MoF6 on unpassivated TiN(100), coverage 0.86 per nm², intact by r²SCAN+rVV10 => shortest bond from adsorbate Mo to surface N 2.11 Å, shortest bond from adsorbate F to surface Ti 1.99 Å, largest-magnitude change in Mo-F bond length on adsorption (signed) 0.279 Å
bare TiN(100) surface versus an amorphous SiO2 surface with 4.1 OH per nm², initial uptake of MoCl5 after the inhibitor pyridine (100 Pa; a layer with a one-molecule gap in each cell wherever it stays), precursor at 10 Pa by transition-state theory on optB88-vdW//r²SCAN+rVV10 (no better than guessing on published processes) (remark: r2SCAN+rVV10 missed its lab check on sticking probabilities; first steps on ideal surfaces, not a film's selectivity; one patch of a glass that a learned potential made; the slab has a lower form; this approach missed its lab check on selectivity; uptake on SiO2 may be too low; uptake on TiN(100) may be too high) => lg of the uptake rate on TiN(100) relative to that on SiO2, at 250 °C 0.0, lg of the uptake rate on TiN(100) relative to that on SiO2, at 400 °C 0.4
*CH2CCH2 → *CH2CCH + *H over Ru(10-11) by optB88-vdW//rev-vdW-DF2 (remark: the same calculation in rev-vdW-DF2 missed its lab check) => activation barrier relative to the adsorbed reactant 0.17 eV, TS energy vs. gas-phase reactant -2.52 eV
O-site vacancy at the (010)-plane 180° domain wall in Pca2₁ orthorhombic Hf0.5Zr0.5O2, with the tetragonal pattern kept and the polar layers in register, cations ordered in planes that alternate along c, charge +1, defect at (0.25, 0.75, 0.25) of the non-polar parent's cell, 3-fold O site, one defect per 53 Å² of wall, wall moving with oxygen staying in its cation tetrahedron by r²SCAN on r²SCAN+rVV10 geometries (remark: not checked against measurements) => domain-wall motion barrier without the defect, for the same wall area 0.158 eV
dissociation of SiCl(NH3)⁺ into SiCl⁺ and NH3 in the gas phase by ωB97M-V//ωB97X-D3(BJ) (remark: not checked against measurements) => energy change on dissociation at 0 K 1.94 eV
SiC (P63mc), (0001) double Shockley stacking fault (6,2), 4H polytype, Zhdanov numbers counted towards the Si face, with 2×10²⁰ free holes per cm³ by LDA on r²SCAN geometries (remark: not checked against measurements) => planar fault energy 19.2 mJ/m²
a-In-Zn-O (cation ratio In:Zn = 1:2), Zn atom (with a share of the trapped electrons; neighbours O at 1.95, 1.96 and 2.07 Å; nearest metal In at 2.58 Å; 3.04 Å from the defect) at interstitial H (charge -1; as a hydroxyl; nearest metals Zn at 2.3 Å, Zn at 2.4 Å, Zn at 2.5 Å, In at 2.8 Å and Zn at 3.0 Å) by LAK on r²SCAN geometries (remark: such values missed their lab check; a learned potential made the glass; metals trap two of the electrons, and in HSE06 such forms are almost never as stable as charge +1) => ⁶⁷Zn quadrupolar coupling constant C_Q 15.6 MHz, η (EFG) 0.57
aqueous NbO(OH)2-ONbO(OH)2 + HCl reaction (Nb–O cleavage, Nb2O5 cluster model), 3 further explicit waters, etchant at 1 mol/L, its parts already together, a path on which the metal first binds the new group by PBE0-D3(BJ)/SMD//B3LYP-D4 (remark: this method missed its lab check; the change with temperature is unreliable; the metal has fewer neighbors than in many solids, so may react far more easily than its film; the metal may hold too few waters; ωB97M-V's barriers on metals are below measured ones; forms with a further bridge, which can be much lower, were left out) => log₁₀(k_TST/s⁻¹) per bond (80 °C, [preassociated etchant] = 1 M) 6.2
the reaction CH3N* → CH2N* + H* on Al/Sc-terminated Al3Sc(111) by rev-vdW-DF2 (remark: this method missed its lab check) => activation barrier relative to the adsorbed reactant 0.95 eV
gas-phase reaction BH3 + H2S → BH2(SH) + H2 by transition-state theory on CCSD(T)//PBE0-D3(BJ) (remark: not checked against measurements; the barrier from the reactants' complex may be much higher) => log10 of the pseudo-first-order rate coefficient (s⁻¹) at 200 °C under 100 Pa of the co-reactant 0.6, log10 of the pseudo-first-order rate coefficient (s⁻¹) at 300 °C under 100 Pa of the co-reactant 1.1, log10 of the pseudo-first-order rate coefficient (s⁻¹) at 400 °C under 100 Pa of the co-reactant 1.5
gas-phase ligand exchange Pt(MeCp)(CH3)3 + BH3 → PtH(MeCp)(CH3)2 + BH2CH3 by transition-state theory with Eckart tunneling on PW6B95-D3(BJ)//ωB97X-D3(BJ) (remark: not checked against measurements) => log₁₀ of the rate coefficient in cm³ molecule⁻¹ s⁻¹ at 100 °C in the high-pressure limit -22.4, log₁₀ of the rate coefficient in cm³ molecule⁻¹ s⁻¹ at 200 °C in the high-pressure limit -20.6, log₁₀ of the rate coefficient in cm³ molecule⁻¹ s⁻¹ at 300 °C in the high-pressure limit -19.4, log₁₀ of the rate coefficient in cm³ molecule⁻¹ s⁻¹ at 400 °C in the high-pressure limit -18.6
non-crystalline Al2O3 with 7.2 surface OH groups per square nanometer, reaction C4H10O3P* + H* → C4H10 + HO3P* at a full inhibitor layer of butylphosphonic acid (bound by BuPO3H2 + OH* → PC4H10O3* + H2O; 5.4 per nm²), 1.11 nm² cell by HSE06-D3(BJ)//r²SCAN+rVV10 (remark: r2SCAN+rVV10 missed its lab check on layers' densities and losses; one patch of a glass that a learned potential made; other bonds change too; the slab has a lower form) => energy change of reaction, with the products still adsorbed -1.18 eV, reaction energy to the separated products -1.01 eV, E_des of the gaseous product 0.16 eV
amorphous In-Ga-Zn-O (In:Ga:Zn = 2:1:2), In atom (bonded to 5 O; 3.82 Å from the defect) (the lower in coupling of 2 such) at interstitial H (charge -1; as H on metal; nearest metals Zn at 1.7 Å, Zn at 1.7 Å, In at 2.7 Å, In at 3.2 Å and Zn at 3.4 Å) by HSE06 on r²SCAN geometries (remark: such values missed their lab check, which had only other elements; a learned potential made the glass; usually not the lowest form at this charge) => indium-115 quadrupolar coupling C_Q -249 MHz
Si4O5N2 in non-crystalline form, reaction Si-N + HF → Si-F + H-N of one molecule with one Si-N bond, at one 1.73 Å bond picked as typical, with the attacked Si bonded to 2 O and 2 N, and the leaving N to 3 Si at angles of 131° and 131° to the bond by transition-state theory on r²SCAN+rVV10 (remark: not checked against measurements; a learned potential made the glass; may be several orders of magnitude too high; the highest of 2 saddles; rough, as the saddle's unstable mode wasn't resolved; the attacked bond doesn't fully break; a higher saddle may lie on the way; no tunnelling or back reaction) => log₁₀ k (k in s⁻¹, from the reactant complex, 25 °C) -9.9, log10 of the reaction rate per bond in s⁻¹ at 25 °C, in equilibrium with the gas at 1 bar -9.9
zinc blende GaN with Lu on 16.7% of the cation sites, stress-free, one quasi-random Ga40Lu8N48 cell by HSE06 on r²SCAN+rVV10 geometries (remark: this method missed its lab check) => theoretical band gap Eg (counting any defect levels) 3.20 eV
O vacancy near the Al2O3/4H-SiC(0001) interface, 0.8 Å into the amorphous Al2O3 from interface 1, the Si face, (0001), of 4H-SiC against Al2O3, at a site bonded to 1 Al + 1 Si by TASK (remark: one site in one model; shallow levels aren't counted; includes a wider rearrangement of the stack; a lower structure may be missing) => thermodynamically stable charge state with EF at the 4H-SiC valence band maximum 2 e, stable charge state for EF at the 4H-SiC conduction band minimum 0.00 e